MoMnB2 (space group Amm2) by r²SCAN => real relative permittivity (n² − k²) at 633 nm 5.8, optical dielectric constant (imaginary part, 633 nm) 30
tetragonal ordered BaIn0.5Ga1.5Sn2 (space group P-4m2) by r²SCAN => real relative permittivity (n² − k²) at 633 nm 3.7, optical dielectric constant (imaginary part, 633 nm) 26
tetragonal Sn6PdBa (space group P4/mmm) by r²SCAN => real relative permittivity (n² − k²) at 633 nm -5.8, optical dielectric constant (imaginary part, 633 nm) 28
V2IrB2 (space group Pnnm) by r²SCAN => real relative permittivity (n² − k²) at 633 nm -0.81, optical dielectric constant (imaginary part, 633 nm) 23